Compound  Case  Functional  Remark  Result
unsupported 6-cation-layer HfO2 (110) slab cleaved from the tetragonal P42/nmc phase  top and bottom surfaces each with 2 O swapped for as many NH per 26 Å², Miller indices of the 3.6 × 3.6 × 5.2 Å cell  one-shot HSE06 on r²SCAN+rVV10 orbitals and geometries  not checked against measurements; it may have no barrier to the lower form; the bare film was held to its symmetry; only metastable  substitution energy relative to the clean slab, per O replaced by NH, with NH3 as reactant and H2O as by-product (negative if exothermic) 0.944 eV
polar o-phase (Pca21) Hf0.5Zr0.5O2 (001) film with 6 layers of metal ions and vacuum on both sides  spontaneous polarization along c, Hf and Zr on alternating atomic planes, 1 × 2 lateral cell, positive face gains and negative face loses 1 O²⁻ per 53 Å²  HSE06 on r²SCAN+rVV10 geometries  not checked against measurements; it may have no barrier to the lower form; rough, as the bare film leaves this phase; only metastable  (E − E_bare)/N for N charge pairs placed on the film's surfaces 2.424 eV
a free-standing (001) film of 8 cation layers cut from polar orthorhombic (Pca21) ZrO2  polar axis c, with 2 H2O taken up on each face per 27 Å² cell, faces named by its polarization as cut  HSE06 on r²SCAN+rVV10 geometries  the same calculation in r2SCAN+rVV10 missed its lab check; the film left that phase as it relaxed, and what it became depends on the search; rough, as the bare film leaves this phase  ΔE_ads per H2O vs. the bare slab (exothermic if negative) -1.264 eV